DFT results

According to DFT-r2SCAN, ordered Hg0.2Zn0.8Se0.4Te0.6 in R3m has a volume of 27 Å³/atom. According to DFT-PBEsol, CdMg2S2Se in R3m (at 2 GPa) has a volume of 24 Å³/atom. At the DFT-r2SCAN level, BiScF6 in R-3 (remark: doubtful) shows a volume of 20 Å³/atom. At the DFT-HSE06 level, Hf5Pd in P4/mmm shows a volume of 21 Å³/atom.